r2SCAN predicts that Ag5Sn2 (P4/mmm, tetragonal) (remark: doubtful: it relaxed to a cell whose proportions differ from the given one's by over 8%) has an average DOS within approximately ±0.2 eV of the Fermi level of 0.310 states/eV per atom.
LDA gives MoTi2SSe5 (P3m1, trigonal) an average DOS within approximately ±0.2 eV of the Fermi level of 0.345 states/eV per atom.
PBEsol gives Ag4Au5Mn (P2/m, monoclinic) (remark: not the ground state) an average DOS within approximately ±0.2 eV of the Fermi level of 0.334 states/eV per atom, a spin polarization near EF of -21.89 % and a maximum spin magnetic moment on a single atom of 3.987 μ_B.
rev-vdW-DF2 predicts that ZrTi2Se6 (C2/m) (-1% biaxial strain in the (001) plane) has an average DOS within approximately ±0.2 eV of the Fermi level of 0.240 states/eV per atom, an E(ε) − E(0) of 0.973 meV atom⁻¹ and an average in-plane stress (σxx + σyy)/2 (tensile > 0) of -0.589 GPa.
HSE06 predicts that LaCuO3 (R-3c) has an average DOS within approximately ±0.2 eV of the Fermi level of 0.159 states/eV per atom.
LDA predicts that MnFe3PtCo (Pmm2, orthorhombic) (remark: doubtful) has an average DOS within approximately ±0.2 eV of the Fermi level of 1.395 states/eV per atom, a spin polarization near EF of -1.54 %, a maximum spin magnetic moment on a single atom of 1.831 μ_B, an E_MAE (easy axis > 0) of 0.115 meV atom⁻¹, a magnetocrystalline anisotropy energy density (positive for an easy axis) of 1.689 MJ/m³ and a mL (most magnetic element) of 0.047 μ_B.
LDA (VWN) predicts that Fe6GaTl (P4/mmm) has an average DOS within approximately ±0.2 eV of the Fermi level of 0.489 states/eV per atom, a spin polarization near EF of -53.74 % and a maximum spin magnetic moment on a single atom of 2.448 μ_B.
SG4 gives Ca2InGaN2 (P4mm) an average DOS within approximately ±0.2 eV of the Fermi level of 0.140 states/eV per atom.
PBEsol gives DyLi2Pb (Fm-3m, cubic) (at the lattice parameters of DyPd2Pb) (remark: doubtful) an average DOS within approximately ±0.2 eV of the Fermi level of 1.898 states/eV per atom.
BEEF-vdW gives Rb2NbCl6 (Fm-3m, cubic) (at the lattice parameters of Rb2NbBr6) an average DOS within approximately ±0.2 eV of the Fermi level of 1.559 states/eV per atom.
AM05 gives Ru2NiAl3 (P4/mmm) (+1.6% uniaxial strain along [001], other dimensions held) an average DOS within approximately ±0.2 eV of the Fermi level of 0.569 states/eV per atom, an E(ε) − E(0) of 3.070 meV atom⁻¹ and a uniaxial stress (tension positive) of 5.113 GPa.
SCAN gives Ru3Te2 (R32, rhombohedral) an average DOS within approximately ±0.2 eV of the Fermi level of 1.130 states/eV per atom.
rev-vdW-DF2 predicts that Sc4TiCd5 (P4/mmm, tetragonal) has an average DOS within approximately ±0.2 eV of the Fermi level of 1.083 states/eV per atom, a spin polarization near EF of 0.81 % and a maximum spin magnetic moment on a single atom of 0.673 μ_B.
r2SCAN gives Ir5Si3 (Cmmm, orthorhombic) an average DOS within approximately ±0.2 eV of the Fermi level of 0.270 states/eV per atom.
r2SCAN gives WMo3TiC5 (Amm2, orthorhombic) (at the lattice parameters of WMo3CrC5) an average DOS within approximately ±0.2 eV of the Fermi level of 0.437 states/eV per atom.
r2SCAN gives Lu2SbBi (R-3m, rhombohedral) an average DOS within approximately ±0.2 eV of the Fermi level of 0.118 states/eV per atom, an isotropic shear modulus μ (Hill approximation) of 42.26 GPa, an E_VRH of 103.9 GPa, an elastic stiffness coefficient c11 of 116.9 GPa, an elastic stiffness coefficient c12 of 31.14 GPa and an elastic stiffness coefficient c13 of 43.36 GPa.
r2SCAN gives PtNi4In (P-6m2, hexagonal) an average DOS within approximately ±0.2 eV of the Fermi level of 1.145 states/eV per atom, a spin polarization near EF of -52.59 % and a maximum spin magnetic moment on a single atom of 0.506 μ_B.
r2SCAN gives MnFe3PtPd (Pmm2, orthorhombic) an average DOS within approximately ±0.2 eV of the Fermi level of 0.470 states/eV per atom, a spin polarization near EF of -40.98 % and a maximum spin magnetic moment on a single atom of 3.762 μ_B.
PBEsol+U predicts that Sr2Ti2Sb2OF2 (I4/mmm, tetragonal) (biaxially strained by +1.5% in the (001) plane) has an average DOS within approximately ±0.2 eV of the Fermi level of 0.393 states/eV per atom.
HSE12s gives CaYLi2Pb2 (P-3m1, trigonal) (at the lattice parameters of CaYLi2Sn2) an average DOS within approximately ±0.2 eV of the Fermi level of 0.387 states/eV per atom.
SCAN gives AgPd5AlGa (I4mm, tetragonal) an average DOS within approximately ±0.2 eV of the Fermi level of 0.363 states/eV per atom.
HISS predicts that TiSiGe (Amm2, orthorhombic) ((010) biaxial strain, ε∥ = +1.5%, ε⊥ = 0) has an average DOS within approximately ±0.2 eV of the Fermi level of 0.157 states/eV per atom, an E(ε) − E(0) of 6.797 meV atom⁻¹ and an average in-plane stress (σxx + σyy)/2 (tensile > 0) of 4.763 GPa.
HLE17 gives CsNbCl3 (P6_3/mmc, hexagonal) (at the lattice parameters of CsVCl3) (remark: doubtful: a missing or small moment may come from starting with too little spin, or none) an average DOS within approximately ±0.2 eV of the Fermi level of 1.597 states/eV per atom.
LDA predicts that PtCo2 (Fd-3m, cubic) (up-up-down-down magnetic structure) has an average DOS within approximately ±0.2 eV of the Fermi level of 2.253 states/eV per atom, a maximum spin magnetic moment on a single atom of 1.182 μ_B and a ΔE with respect to the parallel-spin start of 227.3 meV per Co atom.
WC gives TiPdGe (P-62m, hexagonal) (+2% uniaxial deformation along [1-100]) an average DOS within approximately ±0.2 eV of the Fermi level of 0.500 states/eV per atom.
HSE06 gives Ni3Au2CuSn2 (Pm, monoclinic) (+1.2% uniaxial deformation along [100]) an average DOS within approximately ±0.2 eV of the Fermi level of 0.345 states/eV per atom.
PBEsol predicts that γ-manganous sulfide (P6_3mc, hexagonal) (under 6 GPa pressure) (remark: not the ground state) has an average DOS within approximately ±0.2 eV of the Fermi level of 0.712 states/eV per atom, a mean carrier speed at the Fermi energy of 2.707 10⁵ m/s and a maximum spin magnetic moment on a single atom of 0.000 μ_B. In experiments on MnS (wurtzite, P63mc) at ambient pressure, the ordered moment is 5 μB (for Mn).
r2SCAN predicts that TiTa2Mo5 (I4/mmm, tetragonal) (-1.6% uniaxial deformation along [110]) has an average DOS within approximately ±0.2 eV of the Fermi level of 0.757 states/eV per atom, an E(ε) − E(0) of 2.048 meV atom⁻¹ and a uniaxial stress (tension positive) of -2.802 GPa.
r2SCAN gives MnRh2In (P4/mmm, tetragonal) (biaxially strained by +1% in the (001) plane) an average DOS within approximately ±0.2 eV of the Fermi level of 0.390 states/eV per atom, a mean carrier speed at the Fermi energy of 4.581 10⁵ m/s, a spin polarization near EF of 35.71 %, a maximum spin magnetic moment on a single atom of 4.071 μ_B, an E(ε) − E(0) of 2.220 meV atom⁻¹ and an average in-plane stress (σxx + σyy)/2 (tensile > 0) of 2.340 GPa.
rev-vdW-DF2 predicts that SnPTe3 (P2_1/m, monoclinic) (at the lattice parameters of SnAsTe3) has an average DOS within approximately ±0.2 eV of the Fermi level of 0.460 states/eV per atom.
PBEsol gives Np (P4/nmm) an average DOS within approximately ±0.2 eV of the Fermi level of 2.075 states/eV per atom.
r2SCAN predicts that B2 rhodium aluminide (Pm-3m, cubic) ((110) biaxial strain, ε∥ = +2%, ε⊥ = 0) has an average DOS within approximately ±0.2 eV of the Fermi level of 0.302 states/eV per atom, a mean carrier speed at the Fermi energy of 5.358 10⁵ m/s, an E(ε) − E(0) of 15.31 meV atom⁻¹ and an average in-plane stress (σxx + σyy)/2 (tensile > 0) of 9.002 GPa.